First-principles data

With r2SCAN meta-GGA, we obtain for the (O_i–O_i) defect complex in baddeleyite (zirconium oxide) (in the q = +2 charge state) (remark: such values missed their lab check) an initial-state O 1s core-level binding energy shift relative to the pristine crystal for an atom 2.9 Å from the defect center (higher value of 2 inequivalent site types at that distance) of 2.90 eV, an initial-state O 1s ΔBE referenced to the defect-free host (1 atom, distance to defect center 3.0 Å, algebraic minimum over 2 nonequivalent sites at that distance) of 0.28 eV, an initial-state O 1s core-level binding energy shift relative to the pristine crystal for an atom 3.0 Å from the defect center (higher value of 2 inequivalent site types at that distance) of 0.40 eV, an initial-state shift in O 1s core-electron binding energy (ΔCEBE) from its perfect-crystal value, for a single atom 3.9 Å from the defect center of 0.25 eV, an initial-state O 1s ΔBE referenced to the defect-free host (1 atom, distance to defect center 4.0 Å, algebraic minimum over 2 nonequivalent sites at that distance) of 0.20 eV and an initial-state O 1s core-level binding energy shift relative to the pristine crystal for an atom 4.0 Å from the defect center (higher value of 2 inequivalent site types at that distance) of 0.39 eV.

With r2SCAN meta-GGA, we obtain for the Ga_Ge defect in rutile germanium oxide (P42/mnm, No. 136) (in the q = -1 charge state) (remark: such values missed their lab check) an initial-state E_B(defective) − E_B(pristine) for O 1s, averaged over 4 atoms 1.9 Å from the defect center of -0.85 eV, an initial-state E_B(defective) − E_B(pristine) for O 1s, averaged over 2 atoms 2.0 Å from the defect center of -0.72 eV, an initial-state E_B(defective) − E_B(pristine) for Ge 2p, averaged over 2 atoms 2.9 Å from the defect center of -0.47 eV, an initial-state E_B(defective) − E_B(pristine) for O 1s, averaged over 4 atoms 3.3 Å from the defect center of -0.28 eV and an initial-state E_B(defective) − E_B(pristine) for Ge 2p, averaged over 3 atoms 3.4 Å from the defect center of -0.34 eV.

With r2SCAN meta-GGA, we obtain for the (V_O–F_O) defect complex in monoclinic hafnium dioxide (q = +1, 4-fold and 3-fold coordinated O sites, host O–Hf bond lengths 2.14–2.25 Å and 2.04–2.14 Å, respectively) (remark: such values missed their lab check) an initial-state ΔE_B(O 1s) w.r.t. perfect crystal (avg. of 2 atoms at r = 2.4 Å from defect center, lower-valued of 2 site types at this r) of 0.28 eV, an initial-state O 1s core-level binding energy shift relative to the pristine crystal for an atom 2.4 Å from the defect center (higher value of 2 inequivalent site types at that distance) of 0.34 eV, an initial-state shift in O 1s core-electron binding energy (ΔCEBE) from its perfect-crystal value, for a single atom 3.0 Å from the defect center of 0.48 eV, an initial-state shift in O 1s core-electron binding energy (ΔCEBE) from its perfect-crystal value, for a single atom 3.1 Å from the defect center of 0.25 eV, an initial-state shift in O 1s core-electron binding energy (ΔCEBE) from its perfect-crystal value, for a single atom 3.4 Å from the defect center of 0.24 eV and an initial-state shift in O 1s core-electron binding energy (ΔCEBE) from its perfect-crystal value, for a single atom 3.5 Å from the defect center of 0.23 eV.

Calculations on the Hf_Si defect in low quartz (silicon dioxide) (in the q = 0 charge state) with r2SCAN meta-GGA (remark: such values missed their lab check) yield an initial-state shift in O 1s core-electron binding energy (ΔCEBE) from its perfect-crystal value, for a single atom 3.9 Å from the defect center of -0.01 eV.